DFT results

orthorhombic Y$_2$FePt$_3$Si$_4$ (C222), Lu substituting for Y ($\mathrm{Lu_{Y}}$), 1 of 6 replaced by optB88-vdW (remark: doubtful: it includes the strain energy of another functional's geometry) → energy of substitution 0.43 eV
orthorhombic SrLaAg$_{10}$ (Pmmm), Pd substituting for Ag ($\mathrm{Pd_{Ag}}$) (site 2 of 5), 1 of 20 replaced by r2SCAN meta-GGA → energy of substitution -0.52 eV
GaAl3N3P (Cm), Sn substituting for Ga, 1 in 4 by r2SCAN meta-GGA (remark: doubtful) → energy of substitution 1.31 eV
K2NiF4-type Ba$_2$SnO$_4$, C substituting for O ($\mathrm{C_{O}}$) (next to 1 Sn), 1 of 20 replaced by MACE-MPA-0 (machine-learned potential) → energy of substitution 7.65 eV
stannite Ag$_2$CdSnSe$_4$, Bi substituting for Se ($\mathrm{Bi_{Se}}$), 1 of 20 replaced by HSE06 hybrid DFT (remark: doubtful: the cell isn't fully relaxed) → energy of substitution 1.78 eV
D022 NbAl$_3$ (I4/mmm), Sb substituting for Al ($\mathrm{Sb_{Al}}$) (site 1 of 2), 1 of 27 replaced by DFT-LDA (remark: doubtful: it includes the strain energy of another functional's geometry) → energy of substitution 1.97 eV
tetragonal MoFeIr$_6$ (P4/mmm), Nb substituting for Mo ($\mathrm{Nb_{Mo}}$), 1 of 4 replaced by MS1 (remark: not the ground state; doubtful: it includes the strain energy of another functional's geometry) → energy of substitution -1.12 eV
MgLaSn (P63/mmc), As substituting for Sn, 1 in 12 by SG4 (remark: doubtful: it includes the strain energy of another functional's geometry) → energy of substitution -0.34 eV
trigonal In$_3$Al$_3$P$_5$Sb (P3m1), Pb substituting for Al ($\mathrm{Pb_{Al}}$) (site 2 of 3), 1 of 12 replaced by DFT-LDA (remark: doubtful: it includes the strain energy of another functional's geometry) → energy of substitution 1.65 eV
SrCa2Ga2 (I4/mmm), La substituting for Sr, 1 in 5 by HSE06 hybrid DFT → energy of substitution -0.20 eV
tetragonal BaPdN (P4$_2$/mmc), C substituting for N ($\mathrm{C_{N}}$), 1 of 8 replaced by HSE06 hybrid DFT (remark: doubtful: it includes the strain energy of another functional's geometry) → energy of substitution 1.22 eV
tetragonal MgZrGa$_6$ (P4/mmm), Hg substituting for Ga ($\mathrm{Hg_{Ga}}$) (site 2 of 2), 1 of 24 replaced by PET-OMat-S (machine-learned potential) → energy of substitution 0.37 eV